DFT results

Rb2CrBr4Cl2 (Cmme, #67) by r2SCAN+U+rVV10 -> formation enthalpy -1.44 eV/atom
Ti4Au2CN (P-3m1, #164) by r2SCAN meta-GGA -> formation enthalpy -0.98 eV/atom
Cu3Ga3Te4Se2 (C2, #5) by r2SCAN+rVV10 -> formation enthalpy -0.38 eV/atom
potassium silver molybdenum bromide (KAgMoBr6) (C2/c, #15) by r2SCAN+U+rVV10 -> formation enthalpy -0.90 eV/atom
La-Pt-Al compound La3Pt5Al6 (Pmmn, #59) by r2SCAN meta-GGA -> formation enthalpy -1.10 eV/atom
cesium barium titanium fluoride (CsBaTiF6) (Imma, #74) by r2SCAN+U -> formation enthalpy -3.73 eV/atom
ZnAu2SiTe4 (I-42m) by r2SCAN+rVV10 -> formation enthalpy -0.09 eV/atom
BaIr4Ge6 (I-42m) by r2SCAN meta-GGA -> formation enthalpy -0.41 eV/atom
V-Fe-Pt compound VFePt (Cmcm, #63) by r2SCAN meta-GGA -> formation enthalpy -0.38 eV/atom
Ti4Au3Al2 (C2/m) by r2SCAN meta-GGA -> formation enthalpy -0.43 eV/atom
Sc-Ag-Bi compound ScAgBi2 (P4/nmm, #129) by r2SCAN+rVV10 -> formation enthalpy -0.32 eV/atom
lanthanum chromium carbide (La2CrC2) (C2/m, #12) by r2SCAN meta-GGA -> formation enthalpy -0.15 eV/atom